the isolated neutral Si–Ti diatomic system (lowest electronic state found, spin-unrestricted) was studied in scalar-relativistic r2SCAN (remark: spin-contaminated, so the true ground state's may differ), where its number of unpaired electrons (nα − nβ) at r = 0.3 Å equals 2 and its number of unpaired electrons (nα − nβ) at r = 0.9 Å equals 2.

a single Cl-for-O substitution in a low-density model of amorphous InGaZnO₄ at 5.53 g/cm³ (at an O site originally bonded to Zn at 2.07 Å, In at 2.09 Å, In at 2.15 Å, Zn at 2.17 Å) was studied in HSE06 (relaxed in HSE06) (remark: a learned potential made the glass; not checked against measurements; one site in one model), where its O vacancy filling energy relative to ½Cl₂ (q = 0 empty, q = +1 filled, EF at the CBM, negative if exothermic) equals -1.44 eV and its O vacancy filling energy relative to ½Cl₂ (q = +2 empty, q = +1 filled, EF at the CBM, negative if exothermic) equals -1.81 eV.

Within r2SCAN ΔSCF on r2SCAN+rVV10 geometries, an O atom (in C3H5O2; bonded to C, and to Ta of the surface; one of 2 alike) of reacted EtCOOH (split into C3H5O2 (on Ta) and H (on Ta)) on structurally distorted (100)-oriented cubic TaN with a bare surface (coverage 0.65 per nm²) (remark: its lab check passed, but had no case like this; the thin slab distorts; the surface is metastable, as it has a lower form; the slab is probably too thin, so it may be 0.4 eV off; other products may be lower) is found to have an O 1s binding energy (referenced to the Fermi level, calibrated to one measured line) of 532.52 eV.

an unsupported (101) nanosheet comprising 8 cationic layers of orthorhombic Pca21-Hf₀.₅Zr₀.₅O₂ (polar axis c, Hf and Zr in alternate planes, with 1 × (O replaced by N on the positive face and H⁺ added on the negative face) per 37 Å² cell) was studied in r2SCAN+rVV10 (remark: not checked against measurements), where its average bond length in cation layer 7 from the positive polar surface equals 2.134 angstrom and its average bond length in cation layer 8 from the positive polar surface equals 2.071 angstrom.

Within r2SCAN, S substituting for Al at the coincidence interface of NiAl(110) with bcc Ta(110) (one solute atom per 0.70 nm², matched at 2:3 surface cells, rotated by 0°, Ta strained by 0.1% and 0.1%) (remark: this method missed its lab check; an idealized interface, with no sites tried inside the Ta; the conductor would break within itself first) is found to have a solute-induced change in the work of separation per solute atom in the Rice-Wang model, solute on the NiAl side after fracture (negative = embrittling) of -0.43 eV and a change in ideal work of separation per unit area on solute segregation, solute remaining on the NiAl surface of -0.10 J/m^2.

Within PBEsol + Landauer transport, the N-decorated Σ9 (114)[11̄0] symmetric tilt grain boundary in bcc Mo (interstitial, 2.37 solute atoms per nm²) (remark: the same calculation in r2SCAN missed its lab check on pure metals' clean boundaries) is found to have an impurity-induced excess boundary resistance (resistance × area) of 0.074 fΩ m², a RA of 0.915 fΩ m², an electron reflection coefficient R (mean) of 53.7 % and a Landauer G/A of 0.5865 ×10¹⁵ S/m².

An O atom (in C8H11O2Si; bonded to C and Si; one of 2 alike) of reacted SiPh(OMe)3 (split into C8H11O2Si (on O) and CH3O (on Si)) on dried non-crystalline SiO₂ with strained, surface-exposed Si and free OH at an areal density of 1.4 nm⁻² (coverage 0.69 per nm²) was studied in r2SCAN ΔSCF on r2SCAN+rVV10 geometries (remark: not checked against measurements; one small patch, and a learned potential made the glass; the surface is metastable, as it has a lower form; other products may be lower), where its core-level O 1s binding-energy shift (relative to O bonded to C and Si in gaseous SiPh(OMe)3) equals -0.83 eV, its initial-state part of the O 1s shift (relative to O bonded to C and Si in gaseous SiPh(OMe)3) equals -0.27 eV and its final-state (screening) part of the O 1s shift (relative to O bonded to C and Si in gaseous SiPh(OMe)3) equals -0.56 eV.

Within ωB97X-D3(BJ), gaseous IrH(CH2CHCH2)(OH)(CO)3 is found to have a dipole moment μ of 2.48 D.

missing oxygen atom in amorphous In-Ga-Zn oxide with In, Ga and Zn in the atomic ratio 2:3:1 (32 sampled sites that can trap electrons, Fermi level at the conduction band minimum) was studied in HSE06 (relaxed in HSE06) (remark: a learned potential made the glass; not checked against measurements), where its fraction of sites with thermodynamically stable charge state +2 equals 50 % and its fraction of sites with thermodynamically stable charge state 0 equals 50 %.

Within r2SCAN, an O atom (bonded to 4 Ga at 1.91 to 2.05 Å) in a-InGaO (In:Ga = 3:1) (defect-free, quenched sample 1) (remark: such values missed their lab check; a learned potential made the glass) is found to have a NQCC C_Q for ¹⁷O of 2.63 MHz and an asymmetry ηQ of the quadrupole coupling tensor of 0.30.

HfAl (Cmcm) (stoichiometric crystal) was studied in RPBE + transition-state theory with r2SCAN vibrations (remark: the same calculation in r2SCAN missed its lab check on diffusion in compounds; a lower path may exist), where its activation energy for net-transport (not tracer) diffusion of Hf along the a axis at 300 °C equals 4.24 eV, its base-10 logarithm of the net-transport diffusion coefficient of hafnium along [100], as distinct from its tracer value, in cm²/s at 100 °C equals -57.2, its base-10 logarithm of the net-transport diffusion coefficient of hafnium along [100], as distinct from its tracer value, in cm²/s at 300 °C equals -37.2 and its base-10 logarithm of the net-transport diffusion coefficient of hafnium along [100], as distinct from its tracer value, in cm²/s at 400 °C equals -31.6.

Within RPBE, a single Ru adatom on two layers of pseudomorphic Cu on Rh(111) (remark: not checked against measurements; the search for paths was incomplete; the added element's arrangement is assumed) is found to have an activation energy for adatom hopping along the easiest direction of 0.032 eV and an activation energy for adatom exchange with a surface atom of 0.450 eV.

Within r2SCAN, S substituting for Si at the B20 CoSi(001)/O-terminated α-quartz SiO₂(0001) coincidence interface (one solute atom per 1.54 nm², matched at 8:7 surface cells, rotated by 0°, SiO2 strained by 2.9% and 1.8%) (remark: not checked against measurements; an idealized interface, with no sites tried inside the SiO2; the partner has distorted; the host has moments that may be an artifact; the interface was relaxed in a higher electronic state; the conductor would break within itself first; the fracture surfaces are metastable; the bare oxygen-rich face may have a lower form) is found to have an E_seg,FS (substitutional site in bulk CoSi, solute on the CoSi fracture surface, negative if favourable) of -3.82 eV.

the reaction CoH(PF3)4(g) + 2 Al(CH3)2Cl(g) → CoAl(s) + Al(CH3)Cl2(g) + 4 PF3(g) + 2 CH3(g) + CH4(g) was studied in ωB97M(2) with measured sublimation enthalpies and rev-vdW-DF2's formation energy of the solid (remark: the same calculation in ωB97M-V missed its lab check), where its ΔH_298K for the reaction equals 5.99 eV.

gaseous Zr(SH) (name: (sulfanyl)zirconium) was studied in binary-encounter-Bethe (BEB) theory on Hartree-Fock orbitals with an ωB97M-V threshold (remark: not checked against measurements; Hartree-Fock's electronic state may differ from DFT's; a ground state's spin is unsure), where its electron-impact ionisation rate coefficient for Maxwellian electrons at kT = 2 eV equals 1.9e-15 m³/s, its electron-impact ionisation rate coefficient for Maxwellian electrons at kT = 3 eV equals 8.7e-15 m³/s, its electron-impact ionisation rate coefficient for Maxwellian electrons at kT = 5 eV equals 3.4e-14 m³/s and its electron-impact ionisation rate coefficient for Maxwellian electrons at kT = 10 eV equals 1.2e-13 m³/s.

Within ωB97M-V//ωB97X-D3(BJ), the gas-phase dissociative electron attachment e⁻ + BH2(OtBu) → BH2 + OtBu⁻ (remark: not checked against measurements) is found to have a thermodynamic energy threshold E_thr at 0 K of 4.28 eV.

Within r2SCAN+rVV10, a full inhibitor layer of iodoethane (bound by EtI → C2H5* + I*) on bare copper(111) (1.48 nm² cell, 2.7 molecules per nm²) is found to have a largest pinhole diameter after desorption of the least strongly bound molecule of 5.1 angstrom, a fraction of the surface shadowed by the molecules' van der Waals spheres of 0.83, a maximum opening diameter of 1.5 angstrom and an average elevation of the molecules' outermost atoms above the surface of 3.8 angstrom.

Within optB88-vdW//rev-vdW-DF2, a NH adsorbate layer on Si-terminated IrSi(011), indexed with b < a < c (1.57 nm² cell) (remark: not checked against measurements) is found to have a mean formation energy per adsorbate at 0.6 per nm², against NH₃(g) and H₂(g) of 0.54 eV.

interstitial H atom in the vicinity of the a-HfO₂/a-In₃GaZn₂O₈ interface (3.6 Å into the amorphous In3GaZn2O8 from interface 2, bonded to 1 O at charge +1, bonded to 1 In at charge -1) was studied in r2SCAN (remark: one site in one model; shallow levels aren't counted), where its thermodynamically stable charge state for all Fermi levels in the gap of amorphous In₃GaZn₂O₈ equals 1 e.

Within B2GP-PLYP-D3(BJ)//ωB97X-D3(BJ), the gas-phase ion-pair formation e⁻ + SiF(OMe)2 → SiF(OMe)⁻ + OCH3⁺ (rearranged) + e⁻ (remark: not checked against measurements) is found to have a thermodynamic energy threshold E_thr at 0 K of 10.09 eV.

Within HSE06 (relaxed in HSE06), amorphous indium gallium zinc oxide (In:Ga:Zn = 3:2:1 in atomic ratio) with interstitial oxygen (at a site where it rests at charge 0 as a peroxide ion, with O bonded to Ga at 1.91 Å, In at 2.16 Å, and O bonded to Zn at 1.98 Å, Ga at 2.01 Å) (remark: a learned potential made the glass; not checked against measurements, and a related check on crystals missed; one site in one model) is found to have a (0/-1) defect level below the bottom of the conduction band of 0.40 eV, a (-1/-2) defect level below the bottom of the conduction band of 1.42 eV, a (0/-2) defect level above the top of the valence band of 1.61 eV, a (0/-1) defect level above the top of the valence band of 2.13 eV and a (-1/-2) defect level above the top of the valence band of 1.10 eV.

TiSi (amorphous) (melt-quenched, atoms at rest) was studied in PBEsol + Kubo-Greenwood (remark: the same calculation in r2SCAN missed its lab check on glasses; a learned potential made the glass), where its residual resistivity equals 197 μΩ-cm.

Within PBEsol, the 180° DW on (010) in o-HfO₂ (Pca21) (with the tetragonal pattern kept and the polar layers in register, at -1% biaxial strain across the polar axis) (remark: not checked against measurements) is found to have a domain wall formation energy per unit area of 435.3 mJ/m², a coherent domain-wall motion barrier per step, with O kept in its cation tetrahedron of 55.7 mJ/m² and a polarisation jump ΔP across the wall, oxygen not leaving its cation tetrahedron of 114.8 μC cm⁻².

Within r2SCAN, an In atom (bonded to 6 O at 2.08 to 2.36 Å) in amorphous indium gallium zinc oxide with an atomic ratio of In:Ga:Zn = 3:1:2 (defect-free, quenched sample 6) (remark: such values missed their lab check, which had only other elements; a learned potential made the glass) is found to have a ¹¹⁵In quadrupolar coupling constant C_Q of 204 MHz and an asymmetry ηQ of the quadrupole coupling tensor of 0.33.